First-principles data

Within r2SCAN+rVV10, TlGeI3 (No. 62) is found to have an elastic constant (C11) of 23.5 GPa, an elastic constant (C12) of 17.6 GPa, an elastic constant (C13) of 18.6 GPa, an elastic constant (C22) of 37.6 GPa, an elastic constant (C23) of 14.2 GPa and an elastic constant (C33) of 39.0 GPa.